Computed values

## Ba5Al6 [P-6m2]
r2SCAN results
bulk modulus B0: 29 GPa

## Ti4CuNi [P4/mmm], at 2 GPa
mBEEF results
DOS within ~0.2 eV of EF: 0.629 states/eV per atom

## SrLa2S2F4 [I4/mmm]
SevenNet-0+D3(BJ) (machine-learned potential) results
C44: 40.94 GPa
Voigt-Reuss-Hill Poisson ratio ν_VRH: 0.304
polycrystalline longitudinal sound velocity: 5.134 km s⁻¹
polycrystalline shear wave velocity: 2.726 km s⁻¹
elastic Debye temperature θD: 346.9 K

## Mo2TiVO8 [Cmmm]
r2SCAN results
remark: not the ground state
volume: 10.6 Å³/atom

## ScAg5As [P4/mmm]
HSE06 results
volume: 19.7 Å³/atom

## Al4CO4 [Cmc21], under biaxial strain of +1% in the (001) plane
PET-OMat-S (machine-learned potential) results
strain-induced change in total energy: 1.816 meV atom⁻¹
mean in-plane normal stress in the tension-positive convention: 2.280 GPa

## CaTiIrAl [P4/nmm]
PBEsol results
formation energy from the elements: -0.33 eV atom⁻¹

## HfPd4Ga3 [R-3m]
PBEsol+SOC results
DOS within ~0.2 eV of EF: 0.509 states/eV per atom